Simulation summary

## ferroelectric Pca2_1 Hf0.5Zr0.5O2(001) film sandwiched between Ti-terminated TiN(111) electrodes under short-circuit conditions, 8 cation planes thick, ordered alloy, at -1% biaxial strain, rock-salt TiN strained to fit the film, abrupt single-domain model, polarization counted from cubic fluorite
PBEsol on r2SCAN+rVV10 geometries results
remark: the same calculation in r2SCAN+rVV10 missed its lab check; includes any change in the interface's bonding
change in electron Schottky barrier height on polarization reversal (P away from minus toward the electrode): -0.05 eV

## adsorbed Fe monomer at a type-B step (triangular microfacet) on Ru(0001)
transition-state theory on r2SCAN+rVV10 with PBEsol's prefactor results
remark: this method missed its lab check on barriers; the program warned about an electronic state; the slab's magnetism may be an artefact
per-path rate constant for hopping along the foot of the step at 25 °C: 570 s⁻¹
per-path rate constant for hopping along the foot of the step at 100 °C: 49000 s⁻¹
per-path rate constant for hopping along the foot of the step at 250 °C: 8e+06 s⁻¹
per-path rate constant for hopping along the foot of the step at 400 °C: 1.3e+08 s⁻¹

## bixbyite Y2O3, complex formed by an yttrium monovacancy and a fluorine dopant on an oxygen site, charge -1, spin 1/2, on the Y site with 6 O at a mean 2.28 Å, about C1 symmetry, nucleus: O with 3 Y at 2.15 to 2.21 Å, 3.19 Å from the atom with the most spin
PBEsol on HSE06 geometries results
remark: this charge is never the stable one
¹⁷O isotropic hyperfine coupling constant: -3.37 MHz
axial component of the ¹⁷O hyperfine tensor, (A∥ − A_iso)/2: -10.5 MHz
eQV_zz/h at the ¹⁷O nucleus: -2.01 MHz
Voronoi spin population of the atom: 0.074 electrons

## amorphous oxide of In and Zn in the atomic ratio 1:5, Zn atom (bonded to 4 O; 2.49 Å from the defect) at an O vacancy (charge 0; the missing O was bonded to 2 In and 2 Zn; nearest metals In at 1.5 Å, Zn at 2.0 Å, In at 2.5 Å, Zn at 2.5 Å and Zn at 3.3 Å)
LAK on r2SCAN geometries results
remark: such values missed their lab check; a learned potential made the glass; includes a lasting rearrangement of the glass
⁶⁷Zn quadrupolar coupling constant C_Q: 34.9 MHz

## theta-Al2O3, complex formed by an interstitial hydrogen atom and a magnesium dopant on an aluminum site, charge +1, spin 1/2, on the Al site with 6 O at a mean 1.93 Å, about C1 symmetry, nucleus: O with 3 Al at 1.77 to 1.87 Å, 2.63 Å from the atom with the most spin
HSE results
remark: HSE06, which gave the structure, may spread the hole too far
¹⁷O isotropic hyperfine coupling constant: -10.0 MHz
axial component of the ¹⁷O hyperfine tensor, (A∥ − A_iso)/2: -10.1 MHz
eQV_zz/h at the ¹⁷O nucleus: 3.81 MHz
asymmetry of the EFG tensor: 0.36
Voronoi spin population of the atom: 0.056 electrons
s contribution to the site's PAW-sphere spin magnetisation: 0.002 electrons

## InSb (F-43m) with Ge replacing 1.56% of the In atoms (2.3×10²⁰ cm⁻³), periodic array of neutral dopants, at the undoped r2SCAN+rVV10 lattice, no spin-orbit coupling
LAK on r2SCAN geometries results
remark: not checked against measurements; its carriers are neither clearly free nor bound
doping-induced valence band edge shift (aligned at the host cores): -0.015 eV
unfolded spectral weight of the valence band maximum: 99 %
Ge contribution to the valence band maximum: 0.2 %

## SiH3CH3* scission to SiH2CH3* + H* over Ni-terminated δ-phase Ni2Si (100) (lattice axes b < a < c) carrying 7.6 preadsorbed CH3 per nm², 1.05 nm² cell
RPBE//rev-vdW-DF2 results
remark: the layer rearranges into a higher form than its reference, and a lower one may exist; the search may have missed a lower arrangement of the layer; getting through the layer probably has a higher barrier; the reactant is unbound in this method, so this means little
activation energy (E_a) relative to the adsorbed reactant state: 1.59 eV

## SiH3SiHSiH3 adsorbed on Si-terminated CoSi2(111) precovered with 3.6 CO per nm², 1.12 nm² cell
rev-vdW-DF2 results
remark: an adsorbed state may be short-lived
net adsorbate charge (Bader partitioning of the electron density): 0.10 e
work-function difference between the surface with and without the adsorbate: -0.28 eV
highest harmonic wavenumber of the adsorbate: 2175 cm⁻¹

## Y in place of Ti at the head-to-tail 90° domain wall on (101) in tetragonal PbTiO3, charge -1, defect at (0.5, 0.5, 0.5) of the non-polar parent's cell, one defect per 89 Å² of wall
LDA on r2SCAN+rVV10 geometries results
remark: not checked against measurements; the periodic cell distorts the wall's potential step; uncorrected for its images' field, which can attract the wall
E_b to the domain wall (positive if attractive): 0.156 eV
absolute value of the defect energy difference between the two domains: 0.004 eV

## orthorhombic ZrSi2 (zirconium silicide) (Cmcm), interstitial titanium atom
optB86b-vdW on r2SCAN geometries results
remark: not checked against measurements
solution energy of Ti relative to bulk Ti: 1.65 eV

## cubic diamond (C), complex formed by a single vacancy and a substitutional germanium impurity, charge +1, spin 1/2, about C2h symmetry, nucleus: C with 4 C at 1.54 to 1.56 Å, 2.46 Å from the atom with the most spin, mean of 2 alike
HSE results
carbon-13 contact hyperfine coupling: 9.73 MHz
dipolar ¹³C hyperfine coupling constant T (A∥ = a_iso + 2T): 2.37 MHz
Voronoi spin population of the atom: 0.016 electrons
s contribution to the site's PAW-sphere spin magnetisation: 0.002 electrons
spin-up minus spin-down p occupation in the atom's PAW sphere: 0.012 electrons

## a-In–Ga–Zn–O with cation ratio In:Ga:Zn = 4:2:3, H atom (neighbours Ga at 1.52 Å (which has 3 O); nearest O at 2.15 and 2.50 Å) at an O vacancy with one H 2.2 Å away (charge -1; as H on metal; the missing O was bonded to 2 In and 2 Ga; the metals nearest to the vacant site are In at 1.5 Å, Zn at 1.7 Å, In at 2.3 Å, Ga at 2.8 Å and Ga at 3.7 Å)
r²SCAN results
remark: such values missed their lab check, which had only other elements; a learned potential made the glass; metals trap two of the electrons, and in HSE06 such forms are almost never as stable as charge +1
NQCC C_Q for ²H: 0.087 MHz
asymmetry η_Q of the quadrupole coupling tensor: 0.01

## CaF2 (Fm-3m), interstitial F next to interstitial F, in its lowest form at each charge
r²SCAN results
remark: the supercell may bias an open shell's anisotropy; not checked against measurements
lowest eigenvalue of the elastic dipole tensor in charge state 0 (positive for lattice expansion): 5.8 eV
P_2 (q = 0), elastic dipole tensor eigenvalue with P_1 ≤ P_2 ≤ P_3 (positive for expansion): 8.2 eV
largest principal value of the elastic dipole tensor in charge state 0 (positive for lattice expansion): 10.9 eV

## a-In–Ga–Zn–O with cation ratio In:Ga:Zn = 1:3:6, Zn atom (bonded to 4 O; 2.37 Å from the defect) at interstitial H (charge +1; as a hydroxyl; nearest metals Zn at 2.4 Å, Zn at 2.4 Å, Zn at 2.5 Å, Ga at 2.6 Å and Zn at 2.6 Å)
r²SCAN results
remark: not checked against measurements; a learned potential made the glass; without the cell's charged background, about 0.2 eV higher per unit of positive charge; with the core hole its sign may differ
initial-state Zn 1s core-level binding energy shift relative to the Zn average in the defect-free film: 0.09 eV
defect-induced initial-state shift in the Zn 1s binding energy of the same atom: -0.21 eV

## cubic Ni-Al compound NiAl (Pm-3m), rhodium atoms randomly occupying nickel lattice sites, 11.8 per 100 lattice sites, or 24% of the Ni sites
LDA on PBEsol geometries results
DOS at E_F: 0.45 states/(eV atom)

## OH- and H-passivated Ge(100)-2×1 (one of each per dimer, OH lining one side of the row and H the other), Si atom (in SiH2; bonded to 2 H, and to O and Ge of the surface) of reacted Si2H6 (split into H3OSi (with OH from the slab, on Ge) and H4Si (with no bond to the surface)), coverage 0.78 per nm²
HSE06 ΔSCF on r2SCAN+rVV10 geometries results
remark: not checked against measurements; other products may be lower
Si 2p3/2 core-level shift with respect to Si bound to 3 H and another Si in gaseous Si2H6: -0.93 eV